DFT results

Q: What does PBEsol give for beta-yttrium disilicate (C2/m)?
A: The formation energy per atom is -3.34 eV atom⁻¹.

Task: estimate the SevenNet-l3i5 (machine-learned potential) result for a sheet of NbSTe (R3m) (1 layer) (remark: doubtful: it includes the strain energy of another functional's geometry).
Answer: formation energy per atom -0.71 eV atom⁻¹

Q: What does MACE-MPA-0 (machine-learned potential) give for ordered CdHf0.5Zr0.5O3 (R3)?
A: The formation energy per atom is -2.62 eV atom⁻¹.

Task: estimate the r2SCAN result for K4Na4O2I3Cl (Amm2).
Answer: formation energy per atom -1.53 eV atom⁻¹

Task: estimate the r2SCAN result for B4Al4P6SbAs (Imm2).
Answer: formation energy per atom -0.19 eV atom⁻¹

Task: estimate the r2SCAN+rVV10 result for tantalum pentoxide (Pbam) (remark: doubtful: it includes the strain energy of another functional's geometry).
Answer: formation energy per atom -2.99 eV atom⁻¹
In experiments on Ta2O5 (phase not stated), the formation enthalpy is -2050 kJ/mol (293 K).

Q: What does PBE give for FeMn (P4/mmm) (remark: doubtful: it includes the strain energy of another functional's geometry)?
A: The formation energy per atom is 0.08 eV atom⁻¹.

Task: estimate the PBE+D3(BJ) result for HfSSe (C2/m).
Answer: formation energy per atom -1.51 eV atom⁻¹

Task: estimate the PET-OMAD-S (machine-learned potential) result for ordered InSb0.375P0.125As0.5 (R3m).
Answer: formation energy per atom -0.13 eV atom⁻¹

Task: estimate the r2SCAN result for potassium hexafluorohafnate (C2/c) (remark: doubtful: it includes the strain energy of another functional's geometry).
Answer: formation energy per atom -3.76 eV atom⁻¹

Q: What does LDA give for SiCO4 (P1) (remark: doubtful: it includes the strain energy of another functional's geometry)?
A: The formation energy per atom is -2.12 eV atom⁻¹.

Q: What does vdW-DF2 give for ordered W0.5Mo0.5O3 (Pmn21)?
A: The formation energy per atom is -2.28 eV atom⁻¹.

Q: What does r2SCAN give for rock-salt HfN (Fm-3m)?
A: The formation energy per atom is -1.88 eV atom⁻¹.
As measured, it has a formation enthalpy of -88.2 kcal/mol (B1, 298 K).

Q: What does PET-MAD-S 1.6 (machine-learned potential) give for SnCuAg2 (P21/m)?
A: The formation energy per atom is 0.07 eV atom⁻¹.

Q: What does MACE-MPA-0+D3(BJ) (machine-learned potential) give for A-type Y2O3 (P-3m1)?
A: The formation energy per atom is -3.74 eV atom⁻¹.
In experiments on Y2O3 (Ia-3), the formation enthalpy is -1905.3 kJ/mol (298 K).

Task: estimate the PBE result for ordered ReSi0.5Ge0.5 (P21).
Answer: formation energy per atom -0.05 eV atom⁻¹

Task: estimate the MACE-MPA-0 (machine-learned potential) result for VTl3Se2S2 (Fmm2).
Answer: formation energy per atom -0.59 eV atom⁻¹

Task: estimate the PBE+D3(BJ) result for In3Sb3SeTe5S3 (Cm).
Answer: formation energy per atom -0.29 eV atom⁻¹

Task: estimate the PBE result for Nb2Ta2Li2AgKO12 (R3).
Answer: formation energy per atom -2.44 eV atom⁻¹

Q: What does PBE give for Y3LuAl2O9 (P31m)?
A: The formation energy per atom is -3.22 eV atom⁻¹.

Task: estimate the PBE result for cinnabar-type mercury telluride.
Answer: formation energy per atom -0.10 eV atom⁻¹
As measured, HgTe (F-43m) has a formation enthalpy of -7.6 kcal/mol, or -0.165 eV/atom (298 K).

Q: What does PBE give for CdZn6O7 (C2/m)?
A: The formation energy per atom is -1.21 eV atom⁻¹.

Task: estimate the MACE-MPA-0 (machine-learned potential) result for fluorite-type LaH2 (Fm-3m).
Answer: formation energy per atom -0.71 eV atom⁻¹
In the lab, it shows a formation enthalpy of -48.3 kcal/mol (298 K).

Task: estimate the PBE+D3(BJ) result for ordered AlP0.5As0.25Sb0.25 (R3m) (remark: doubtful: it includes the strain energy of another functional's geometry).
Answer: formation energy per atom -0.35 eV atom⁻¹

Task: estimate the LDA result for Mo3NbSe8 (Pmm2).
Answer: formation energy per atom -0.74 eV atom⁻¹

Task: estimate the r2SCAN result for ordered Sc0.8In0.2N (C2/m).
Answer: formation energy per atom -1.72 eV atom⁻¹

Task: estimate the revPBE+D3(BJ) result for ZnCd2Te3 (I-4m2) (remark: doubtful: it includes the strain energy of another functional's geometry).
Answer: formation energy per atom -0.20 eV atom⁻¹

Q: What does PBEsol give for Y6Tl2SiC (Fm-3m)?
A: The formation energy per atom is -0.44 eV atom⁻¹.

Task: estimate the PBEsol result for a 2D sheet of CrVBr3Cl3.
Answer: formation energy per atom -1.09 eV atom⁻¹

Q: What does SevenNet-0 (machine-learned potential) give for platinum disulfide (Pnnm) (remark: doubtful: it relaxed to a cell whose proportions differ from the given one's by over 8%)?
A: The formation energy per atom is -0.25 eV atom⁻¹.
As measured, PtS2 (P-3m1) has a formation enthalpy of -26 kcal/mol (298 K).

Q: What does r2SCAN give for ordered Sn0.5Ge0.5Te (R3m) (remark: doubtful: it includes the strain energy of another functional's geometry)?
A: The formation energy per atom is -0.12 eV atom⁻¹.

Task: estimate the r2SCAN+rVV10 result for ordered Ge0.75Si0.25 (C2/m) (remark: doubtful: it includes the strain energy of another functional's geometry).
Answer: formation energy per atom 0.01 eV atom⁻¹